Simulation summary

formula & symmetry & functional & remark & total magnetic moment per atom [μ_B/atom] \\
\hline
Li2Ca3O4 & R-3m & HSE06 & - & 0.00 \\
BaTeF6 & P21/c, No. 14 & r²SCAN+rVV10 & - & 0.00 \\
CrF2 (chromium(II) fluoride) & P42/mnm, No. 136 & r2SCAN & - & 1.33 \\
Pd6PH2 & P4/mmm & r2SCAN & - & 0.00 \\
Y2Re3In & P63/mmc & r2SCAN & - & 0.00 \\
Ti5WO13 & C2 & HSE06 & - & 0.00 \\
WSc3N & Pm-3m, No. 221 & r2SCAN & - & 0.22 \\
VY2O5 & C2/c, No. 15 & r²SCAN+U & the magnetic order is undecided & 0.12 \\
PtNa2 & Pn-3m, No. 224 & r²SCAN+rVV10 & - & 0.00 \\
In4Hg2O2SeS4Cl2 & P1, No. 1 & r²SCAN+rVV10 & - & 0.00 \\
CuNiSc2 & Fm-3m, No. 225 & r2SCAN & - & 0.00 \\
CsAlO2 & I41/amd & r2SCAN & - & 0.00 \\
CsCN3 & P-1, No. 2 & HSEsol & - & 0.00 \\
Te2Se & C2, No. 5 & r²SCAN+rVV10 & - & 0.00 \\
WAl2SiON4 & P63mc, No. 186 & r²SCAN+rVV10 & - & 0.00 \\
Rb2AgVSe4 & P42/nnm & r²SCAN+rVV10 & - & 0.00 \\